| Crystal | Space group | Case | Method | Remark | Result | expt. |
|---|---|---|---|---|---|---|
| InMn2CuTe4 | I-42m | - | LDA | - | hole effective mass (harmonic mean over directions) 0.491 m_e; maximum atom-resolved spin moment 4.578 Bohr magnetons | - |
| chalcopyrite CuAlSe2 | I-42d | -1.5% biaxial strain in the (100) plane | r2SCAN | - | hole effective mass (harmonic mean over directions) 0.490 m_e; strain energy 2.851 meV per atom; average in-plane normal stress (+ tensile, − compressive) -1.389 GPa | - |
| C26H26Br2N2O3 | P-1 | - | HISS+SOC | doubtful | hole effective mass (harmonic mean over directions) 2.079 m_e | - |
| PtPd2Y3Li3Si3 | Imm2 | - | PBEsol | doubtful | hole effective mass (harmonic mean over directions) 0.289 m_e | - |
| ZrGeO4 | I-4m2 | - | r2SCAN | doubtful | hole effective mass (harmonic mean over directions) 4.668 m_e | - |
| GeS2 | I-42d | (100) plane strained biaxially by +2% | HSE06 | doubtful | hole effective mass (harmonic mean over directions) 0.697 m_e | - |
| Bi2Se3 | P31c | (10-10) plane strained biaxially by +1% | r²SCAN+rVV10 | doubtful | hole effective mass (harmonic mean over directions) 0.568 m_e | unstrained Bi2Se3 (R-3m): hole mass = 0.12 m_e |
| NaLi2Ba3SbBi2 | Imm2 | - | vdW-DF | - | hole effective mass (harmonic mean over directions) 0.190 m_e | - |
| Li2RbBrCl2 | Immm | +1.6% strain along the [010] axis, no transverse cell relaxation | N12-SX | doubtful | hole effective mass (harmonic mean over directions) 1.553 m_e | - |
| rock salt RbF | - | - | PBEsol | doubtful | hole effective mass (harmonic mean over directions) 2.727 m_e | - |
| Al2Ga5InP2As6 | Fmm2 | ε_biax = -4.5% in the (001) plane, all other strains zero | r2SCAN | - | hole effective mass (harmonic mean over directions) 0.211 m_e; strain energy 55.62 meV per atom; average in-plane normal stress (+ tensile, − compressive) -9.486 GPa | - |
| AuS2Cl | C2221 | uniaxial strain ∥ [100]: -1% | rev-vdW-DF2 | doubtful | hole effective mass (harmonic mean over directions) 0.726 m_e | - |
| SnBa2O2Te2 | P21/m | - | r2SCAN | doubtful | hole effective mass (harmonic mean over directions) 1.492 m_e | - |
| RbBrF2 | R-3m | - | PBEsol | - | hole effective mass (harmonic mean over directions) 2.712 m_e; stiffness matrix element C11 21.01 GPa; stiffness matrix element C12 11.85 GPa; stiffness matrix element C13 13.08 GPa; stiffness matrix element C33 22.90 GPa | - |
| KB2SbO6 | R-3 | - | LDA | doubtful | hole effective mass (harmonic mean over directions) 3.080 m_e | - |
| FeLa2LiO6 | R-3 | (11-20) plane strained biaxially by -3% | r2SCAN | not the ground state; doubtful | hole effective mass (harmonic mean over directions) 1.165 m_e | - |